Simulation summary

We ran DFT-r2SCAN on Er on Hf's site in HfO2 (P42/nmc) (remark: this charge state isn't settled) and found that its distance from the Er atom to its nearest neighbour, O (charge +1) is 2.16 Å and its displacement of the Er atom from the lattice site (charge +1) is 0.08 Å.
We ran DFT-HSE06 on W on Zr's site in HfZrO4 (P21) (an ordered alloy) (remark: a further charge may be stable) and found that its highest stable charge is 2 e.
We ran B2GP-PLYP-D3(BJ)//ωB97X-D3(BJ) on the gas-phase ion-pair formation e⁻ + IrCp(CO)(OH2) → Ir(CO)(OH2)⁺ + Cp⁻ + e⁻ (remark: not checked against measurements) and found that its thermochemical threshold energy at 0 K is 9.07 eV.
When solid GeCl4 (molecular crystal, space group P21/c, 4 formula units per primitive cell) is calculated with PBE0-D4//rev-vdW-DF2 (remark: the same calculation in rev-vdW-DF2 missed its lab check on differences between like compounds), the static sublimation energy (no vibrations) is 54.2 kJ/mol, the sublimation enthalpy at 298 K is 49.2 kJ/mol and the D4 dispersion part of the static sublimation energy is 62.9 kJ/mol.